At the PBEsol level, ordered Cs0.5K0.5CaAs (Pmmm, No. 47) (on the lattice of CsKCa2P2) shows a density of states N(E) averaged over approximately EF ± 0.2 eV of 0.302 states/eV per atom.
According to PET-OMat-S (machine-learned potential), MnNiF4 (Cmmm) (-2% biaxial strain in the (001) plane) has an E_strain of 4.613 meV atom⁻¹ and an average in-plane stress (σxx + σyy)/2 (tensile > 0) of -2.968 GPa.
At the PW91 level, Br8PdPt (Imm2, No. 44) (remark: doubtful: it includes the strain energy of another functional's geometry) shows a ΔEf of -0.26 eV per atom.
According to PBE, LaScO3 (P3m1) has a ΔEf of -3.50 eV per atom.
At the PBE level, ZrTiGe2 (Pmn21) shows a ΔEf of -0.69 eV per atom.
According to PBEsol, ordered Zn0.25Cd0.75S (Cm, No. 8) (+2% uniaxial strain along [001]) has a computed band gap Eg of 1.14 eV.
According to GW (G0W0 from PBE), Na2Te (Fm-3m) (+2.4% uniaxial strain along [111], other dimensions held) has a computed band gap Eg of 3.26 eV.
According to r²SCAN, ordered In0.25Sc0.5Al0.25N (P2/m, No. 10) has a bulk modulus B of 216 GPa.
According to PBE+D3, Al3As5Ga3P (P3m1, No. 156) (remark: doubtful) has an average electron effective mass of 0.09 m_0.
According to PBEsol, CeO (Fm-3m, No. 225) (-1% biaxial strain in the (111) plane) (remark: without LO-TO splitting) has a top zone-centre optical mode of 385 cm^-1.
At the PBEsol level, rutile-type O2Ta shows a density of states N(E) averaged over approximately EF ± 0.2 eV of 0.409 states/eV per atom.
At the PBEsol level, AlBN2 (R3m) shows a length of lattice vector a of 2.849 Å, a lattice parameter c of 14.04 Å, a mass density of 3.322 g/cm^3 and an average nearest-neighbour interatomic distance of 1.642 Å.
At the PBEsol level, a free-standing 2D crystal of AsSe3Sn (+1.2% uniaxial strain in its plane, at right angles to a shortest lattice vector) shows an E_strain of 0.313 meV atom⁻¹ and a uniaxial stress (tension positive) of 0.224 N/m.
According to HSE06@PBE, ordered Ge1.5Si1.5N4 (Pm, No. 6) has a computed band gap Eg of 4.60 eV.
According to MACE-MPA-0 (machine-learned potential), C2CrTa (P-6m2, No. 187) has a Hill shear modulus of 42.49 GPa, a Hill Young's modulus EH of 117.6 GPa and a νH of 0.383.
According to GFN1-xTB (tight binding), Ga3AlP3As (Cm) has a V/N of 22.4 Å3/atom.